zinc-blende aluminum antimonide, O_{Sb} center; r2SCAN+rVV10 with HSE06 band edges (remark: further charges may be stable); ZPL energy for electron capture by the +1 charge state: 1.13 eV; lattice reorganization energy λ (e⁻ capture, initial q = +1): 0.25 eV; average phonon energy ⟨ħω⟩ for electron trapping at a defect of charge +1: 22 meV; lower bound on the Huang–Rhys factor S for electron capture in charge state +1: 11.7; classical NMP barrier (e⁻ capture, initial charge state +1): 0.75 eV; peak emission energy Eem for electron capture at charge +1 (if radiative): 0.87 eV
olivine-type Mg₂SiS₄ (Pnma, orthorhombic), S_{Si} center; r2SCAN with HSE06 band edges; no-phonon line energy for hole trapping by the defect in charge state -1: 2.29 eV; Franck–Condon shift for hole capture at charge -1: 0.98 eV; photoluminescence peak energy for radiative recombination of a valence-band hole with the defect in charge state -1: 1.31 eV; emission FWHM at room temperature for hole capture in charge state -1: 0.55 eV